First-principles data

monoclinic HfO2 (P21/c), Sn on Hf's site next to interstitial H, net spin 1 μB at charge 0 and 0 μB at charge -1, in a metastable form at charge 0 | DD-r²SCAN + one-dimensional multiphonon theory with HSE06 coupling (remark: one charge is never the lowest (negative U); it has rearranged away from the named sites; one vibration describes it poorly; the host also self-traps holes; other routes probably dominate; depends on where the coupling is taken; such values missed their lab check badly, and real capture can be far faster) | hole-capture cross section of the -1 charge state at 300 K, direct multiphonon process: 3.3e-18 cm²
amorphous In-Ga oxide (In:Ga = 1:2), In atom (bonded to 5 O; 2.52 Å from the defect) at an O vacancy holding two H (charge +2; as one H on metal and a hydroxyl; the missing O was bonded to 2 In and 1 Ga; nearest metals Ga at 1.9 Å, In at 2.7 Å, Ga at 3.0 Å, Ga at 3.2 Å and In at 3.4 Å) | r2SCAN meta-GGA (remark: such values missed their lab check, which had only other elements; a learned potential made the glass) | ¹¹⁵In C_Q: -162 MHz | asymmetry ηQ of the quadrupole coupling tensor: 0.71
amorphous In-Zn oxide (In:Zn = 5:1), In atom (bonded to 5 O; 3.64 Å from the defect) at an O vacancy (charge +2; the missing O was bonded to 4 In; nearest metals In at 2.4 Å, In at 2.4 Å, In at 2.6 Å, In at 2.7 Å and In at 3.6 Å) | HSE06 on r²SCAN geometries (remark: such values missed their lab check, which had only other elements; a learned potential made the glass) | ¹¹⁵In C_Q: -348 MHz
Al1 In1 P2 (P-4m2), vanadium at the Al position | HSE06 hybrid DFT | d_min(V–P), q = 0: 2.41 Å | off-center distance of the V dopant, charge state 0: 0.01 Å | d_min(V–P), q = -1: 2.45 Å | off-center distance of the V dopant, charge state -1: 0.14 Å
reaction TiCpCl3* → Ti(cyclo[CCHCHCHCH])Cl3* + H* on Al-terminated γ-TiAl(110) precovered with 7.3 Cl per nm², 1.37 nm² cell | r²SCAN+rVV10//rev-vdW-DF2 (remark: the same calculation in rev-vdW-DF2 missed its lab check on clean surfaces' barriers; the surface itself rearranges; the energy of spin polarization is rev-vdW-DF2's; counts from the reactant's rearranged layer; the top may be too high, as its layer is in a higher form than the reactant's; the search may have missed a lower arrangement of the layer; may include a further rebuilding of the surface; the layer is metastable; any barrier to entering the layer is left out; the slab's lower magnetic state isn't used) | transition-state level on the energy profile, with the gas-phase reactant as zero: 0.17 eV
reaction MoCp(CO)2(NO)* + O* → Mo(CO)2(NO)* + cyclo[CH(O)CHCHCHCH]* on Mo(110) precovered with 4.6 O per nm², 1.75 nm² cell | optB88-vdW//rev-vdW-DF2 (remark: the same calculation in rev-vdW-DF2 missed its lab check on clean surfaces' barriers; the clean surface's value is doubtful; only an estimate, as no saddle converged; the clean surface's cell may differ in width; further bonds break past the saddle) | change in apparent activation energy relative to the clean surface, both measured from the gas phase: -0.22 eV
SiHMe3 adsorbed on hydroxylated bixbyite In2O3(111), with 3.4 bridging OH per nm², coverage 0.56 per nm², intact | RPBE-D3//r²SCAN+rVV10 (remark: not checked against measurements; at best metastable, as a reacted form is lower in r2SCAN+rVV10) | E_slab+ads − E_slab − E_ads,free: -0.65 eV
an O vacancy in amorphous InGaZnO4 of low density (4.75 g/cm³), 168-atom sample no. 8 | HSE06 hybrid DFT (remark: a learned potential made the glass; not checked against measurements; the RPA puts such levels lower in energy) | Ec − E(+2/0), lowest-energy site for each charge state: 0.24 eV
amorphous Ga-Zn oxide (Ga:Zn = 1:5), O atom (bonded to 4 Zn; 3.65 Å from the defect) at interstitial H (charge +1; as a hydroxyl; nearest metals Zn at 2.5 Å, Zn at 2.6 Å, Zn at 2.6 Å, Zn at 2.7 Å and Zn at 2.7 Å) | HSE06 on r²SCAN geometries (remark: such values missed their lab check; a learned potential made the glass; includes a lasting rearrangement of the glass) | ¹⁷O C_Q: -2.41 MHz
a-Ga₂O₃, O atom (bonded to 3 Ga; to 4 Ga without the defect; 1.80 Å from the defect) at an O vacancy (charge +2; the missing O was bonded to 4 Ga; nearest metals Ga at 2.0 Å, Ga at 2.1 Å, Ga at 2.5 Å, Ga at 2.7 Å and Ga at 3.1 Å) | HSE06 on r²SCAN geometries (remark: such values missed their lab check; a learned potential made the glass; the sign means little, as η is near 1) | ¹⁷O C_Q: 3.75 MHz
hydrogenated amorphous silicon carbide (SiC:H) with 42% H (modelled as Si40C44H60), reaction Si-CH3 + CH3OH → Si-OCH3 + CH4 of one molecule with one Si-CH3 bond, at one 1.86 Å bond picked as typical, with the attacked Si bonded to 4 C, and the leaving C to 3 H and 1 Si at angles of 107°, 113° and 114° to the bond | rev-vdW-DF2 on r²SCAN+rVV10 geometries (remark: the same calculation in r2SCAN+rVV10 missed its lab check on reaction energies; the glass is a bond-switching model) | reaction energy ΔE (from the isolated molecule and bare glass, byproduct released as gas, negative if favorable): -1.18 eV
Si(110) surface with all other sites capped by H, loss peak (mostly the Si-H stretch of SiH bonded to three Si) in the infrared difference spectrum (after less before, reacting groups only, field normal to the surface, 20 cm-1 line width) of the step Cl* + H* → HCl(g) (at two top atoms that face each other across a trough (Ge-Cl and Ge-H)), 1.3 nm² cell | r²SCAN+rVV10 (remark: not checked against measurements; the product may have lower forms) | loss of infrared intensity per cell, expressed as that of a single line of equal height: 5.2 km/mol
zinc-blende ZnSe (F-43m), P on Se's site, charge -1, atom: Se with 4 Zn at 2.44 to 2.50 Å, 4.0 Å from the defect | r²SCAN ΔSCF (remark: such values missed their lab check, which had only other elements) | change in selenium 3d binding energy from its perfect-crystal value: -0.40 eV | Se 3d BE shift due to initial-state effects, relative to the perfect lattice: -0.39 eV | final-state term of the Se 3d CLS (referenced to the defect-free bulk): -0.01 eV
N-incorporated SiO₂ on the polar surfaces of 4H-SiC, O vacancy (charge +1; spin moment 1 μB; 2.0 Å into the amorphous SiO2 from the interface at the Si face (0001) of 4H-SiC; nearest its centre are O at 1.6 Å, Si at 1.9 Å and C at 2.2 Å) in a stack | PBEsol on HSE06 geometries (remark: atoms' shifts narrowly missed their lab check; one small model of the interface; atoms move off their sites; the carrier is trapped on other atoms nearby) | defect-induced initial-state Si 2p CLS of a single atom at 2.9 Å from the centre of the defect: 0.45 eV | defect-induced initial-state O 1s CLS of a single atom at 3.0 Å from the centre of the defect: 0.83 eV | defect-induced initial-state Si 2p CLS of a single atom at 3.0 Å from the centre of the defect: 0.89 eV | defect-induced initial-state N 1s CLS of a single atom at 3.2 Å from the centre of the defect: -0.26 eV | defect-induced initial-state O 1s CLS of a single atom at 3.3 Å from the centre of the defect: 0.29 eV | defect-induced initial-state O 1s CLS of a single atom at 3.4 Å from the centre of the defect: 1.03 eV
reaction CuI* → Cu* + I* on Al/Cu-terminated θ-CuAl2(101) | RPBE//rev-vdW-DF2 | transition-state energy relative to the adsorbed reactant: 0.03 eV | transition-state level on the energy profile, with the gas-phase reactant as zero: -2.52 eV
vacant O site near the boundary between Al₂O₃ and In₀.₅Ga₀.₅As(110), 2.3 Å into the amorphous Al2O3 from interface 1, the upper (110) face of In0.5Ga0.5As against Al2O3, total charge +1, reaction: H in the O vacancy → the vacancy + H on a nearby anion | r²SCAN + transition-state theory with a kT/h prefactor (remark: one path at one site in one model; not checked against measurements) | lg(kf/s⁻¹), ZPE-corrected, at 125 °C: -14.2 | lg(kf/s⁻¹), ZPE-corrected, at 400 °C: -2.9 | log10 of the ZPE-corrected reverse rate constant in s⁻¹ at 125 °C: 3.0 | log10 of the ZPE-corrected reverse rate constant in s⁻¹ at 400 °C: 7.3